Within LAK on r²SCAN geometries, an In atom (bonded to 6 O at 2.07 to 2.41 Å) in am-InGaZnO4 (non-defective cell, melt-quench realization 1) (remark: such values missed their lab check, which had only other elements; a learned potential made the glass) is found to have a ¹¹⁵In NQCC (C_Q) of 264 MHz.